Simulation summary

crystal & case & method & remark & binding energy (positive if bound) relative to interstitial F 2.7 Å into the amorphous Al2SiO5 (Fermi level at the CBM of GaN) [eV] \\
\hline
O vacancy with added F near the Al$_{2}$SiO$_{5}$/GaN(0001) interface & 1.1 Å into amorphous Al$_{2}$SiO$_{5}$ from interface 2 (N face, (000-1), of GaN) & DFT (r2SCAN) & one site in one model; not checked against measurements & 0.83 \\